First-principles data

rupture of the Sn–O linkage of SnF3–OSi(OH)3 (a molecular model of tin silicate) on reaction with H3PO4 in water, 3 additional explicit water molecules, 1 M etchant, pathway in which the metal first binds the incoming group by B3LYP-D4/C-PCM (remark: this method missed its lab check; the metal has fewer neighbors than in many solids, so may react far more easily than its film; the metal may hold too few waters; ωB97M-V's barriers on metals are below measured ones; forms with a further bridge, which can be much lower, were left out) -> increase in Gibbs energy at 25 °C across the pair of points setting the barrier in ωB97M-V 71.1 kJ/mol
Si dangling orbital (•Si≡Ge2O) in the near-interface region of HfO2/SiO2 on (001)-oriented Si0.75Ge0.25 strained to the Si lattice, 0.4 Å into the Si0.75Ge0.25 from interface 4, the lower (001) face of Si0.75Ge0.25 against SiO2, total charge 0, reaction: Si-F → bare Si + F in a nearby bond by HSE06 + transition-state theory with a kT/h prefactor (remark: one path at one site in one model; the bonds that change differ from those named; not checked against measurements) -> decimal log of the forward reaction rate in 1/s at 125 °C -19.7, decimal log of the forward reaction rate in 1/s at 400 °C -6.2, log₁₀(kr / s⁻¹) at 125 °C 4.4, log₁₀(kr / s⁻¹) at 400 °C 8.1
hydroxylated w-ZnO(0001) with a bridging OH coverage of 5.6 nm⁻², surface Zn atom (bonded to 4 O; 1.4 Å below the adsorbate-free surface's top heavy atom; one of 3 alike) beside intact adsorbed SiMe2(NMe2)2, θ = 0.92 nm⁻² by HSE06 ΔSCF on r2SCAN+rVV10 geometries (remark: its lab check passed, but had no case like this; the slab has an unscreened polarization field; the slab's own field lowers the top's lines by roughly 0.2 eV against the substrate's; its calibration, in a metal, may not carry over; a bond of the surface opens) -> Zn 2p3/2 core ionization energy (relative to the vacuum level of the surface with no adsorbate, calibrated using one experimental peak) 1024.32 eV
amorphous In-Ga oxide (In:Ga = 3:1), O atom (neighbours In at 2.07 Å (which has 4 O), Ga at 2.11 Å (6 O), In at 2.17 Å (6 O), In at 2.21 Å (5 O)), defect-free, quenched sample 7, 1 eV broadening, energy scale calibrated to ZnO's measured peak by LAK with a full core hole on r2SCAN geometries (remark: not checked against measurements; a learned potential made the glass) -> O K-edge σ_abs at peak 1 of 4 0.88 Mb, peak absorption cross section at the oxygen K edge (2nd peak out of 4) 0.91 Mb, maximum cross-section of the 3rd of 4 peaks in the O K-edge absorption spectrum 0.71 Mb, O K-edge absorption cross section at the 4th of 4 peaks 0.36 Mb